{"compound": "hexagonal gallium(III) nitride", "system": "iron–calcium defect pair (Fe_Ga–Ca_Ga), charge 0, spin 2, about Cs symmetry, nucleus: Ga with 4 N at 1.92 to 1.96 Å, 3.25 Å from the atom with the most spin, mean of 2 alike", "method": "DD-PBE0 on HSE06 geometries", "remark": "the isotropic part lacks core polarization", "isotropic hyperfine parameter a(⁶⁹Ga) [MHz]": 16.0, "axial hyperfine coupling constant b of ⁶⁹Ga (with A∥ = a + 2b) [MHz]": 2.33}